Simulation summary

| compound | space group | case | method | remark | isotropic component of the tin-119 hyperfine tensor [MHz] | anisotropic part (A∥ − a)/2 of the ¹¹⁹Sn hyperfine interaction [MHz] |
|---|---|---|---|---|---|---|
| rutile SnO2 | P42/mnm | tin-site vacancy (V_Sn), charge -2, spin 1, about Ci symmetry, nucleus: Sn with 6 O at 1.97 to 2.11 Å, 3.41 Å from the atom with the most spin, mean of 2 alike | PBEsol on HSE06 geometries | this charge is never the stable one; the isotropic part lacks core polarization | 32.3 | -0.52 |